Simulation summary

r2SCAN+rVV10 run on amorphous SiO2 with 1.4 × 10¹⁴ free OH groups/cm², etch step (*O)2SiF2 + HF(g) + HF(g) → (*O)SiF3 + *OH + HF(g) (HF breaking the Si-O back bond, with a second HF as the proton's relay; once the site has reacted with 1 HF), at the Si that starts bonded to F at 1.58, F at 1.58, O at 1.59 and O at 1.60 Å, whose 1.60 Å bond breaks, 1.45 nm² cell (remark: one patch of a glass that a learned potential made; one site of one small amorphous model; the surface is metastable, as it has a lower form) finished: zero-point vibrational energy (ZPVE) contribution to the transition state energy relative to isolated reactants = 0.07 eV, zero-point vibrational energy (ZPVE) correction to the reaction energy, with reactants and products at infinite separation = 0.08 eV